First-principles data

Rb3KAu2Sb2 (Pm) | r2SCAN + spin-orbit coupling | valence spin splitting: 7 meV | valence spin splitting coefficient α: 0.05 eV Å | conduction spin splitting: 0.00 meV | conduction spin splitting coefficient α: 0.20 eV Å
monoclinic Cs1 Fe1 Sc1 Te3 (No. 11) | r2SCAN+rVV10 | energy above hull: 24 meV/atom | cohesive energy: 3.93 eV/atom | density: 4.96 g/cm³ | formation energy with spin-orbit coupling: -1.019 eV/atom
trigonal Au1 In2 Pt1 (No. 164) | DFT-r2SCAN | mean Bader charge (Pt): -0.94 e | mean Bader charge (Au): -0.68 e | mean Bader charge (In): 0.81 e
monoclinic MnOCl (manganese(III) oxychloride) (No. 11) | r2SCAN+U+rVV10 shifted to the HSE06 gap | refractive index at long wavelengths: 2.11 | electronic permittivity: 4.44 | refractive index at 589 nm: 2.28 | birefringence at long wavelengths: 0.400 | birefringence at 589 nm: 0.500 | onset of direct absorption at 1 per μm: 2.36 eV
triclinic Ni1 O8 V3 (No. 1) | r2SCAN+U | net magnetic moment: 0.25 μB/atom
body-centered cubic mercury | DFT-r2SCAN | shear modulus: 3.2 GPa | Young's modulus: 9.2 GPa | Poisson ratio: 0.42 | density: 12.3 g/cm³ | hydrostatic bulk modulus: 18.7 GPa | universal anisotropy index: 1.1; vs experiment: Hg (solid, R-3m): Young's modulus = 27.4 GPa (83 K), Poisson's ratio = 0.364 (83 K), density = 14.19 g/cm³ (frozen solid); Hg (α, rhombohedral, R-3m): bulk modulus = 38.2 GPa
monoclinic Mn1 P1 Ru1 (No. 14) | DFT-r2SCAN | quadrupole coupling size (Ru): 26.7 MHz | highest NQR line (Ru): 7.38 MHz | field gradient Vzz (P): -2.25 ×10²¹ V/m² | field gradient's asymmetry (P): 0.34
NaTl3MnCl6 (R-3c) | r2SCAN+U+rVV10 | nearest neighbours (Mn–Cl): 2.55 Å | nearest neighbours (Na–Cl): 2.80 Å | nearest neighbours (Tl–Cl): 3.22 Å
Y6PoO12 (R-3) | DFT-r2SCAN | electron density of states mass: 1.3 m_e | effective density of conduction states at 300 K: 3.8e+19 per cm³ | distance to the next conduction band: 3.59 eV | hole mass: 4.9 m_e | hole density of states mass: 14 m_e | effective density of valence states at 300 K: 1.4e+21 per cm³
monoclinic Ac2 N2 Te1 (No. 15) | DFT-r2SCAN | mean Bader basin volume (Ac): 24.6 Å³ | mean Bader basin volume (N): 14.6 Å³ | mean Bader basin volume (Te): 42.5 Å³
BaAuZnSn2 (I-4m2) | DFT-r2SCAN | electrons per atom (filled shells, Ba 5p): 6.0 | band centre from the Fermi level (filled shells, Ba 5p): -13.81 eV | electrons per atom (filled shells, Au 5d): 9.7 | band centre from the Fermi level (filled shells, Au 5d): -4.77 eV | electrons per atom (filled shells, Zn 3d): 10 | band centre from the Fermi level (filled shells, Zn 3d): -7.57 eV
La6IrZn5 (Cmmm) | DFT-r2SCAN | nearest neighbours (La–Ir): 3.07 Å | nearest neighbours (La–Zn): 3.14 Å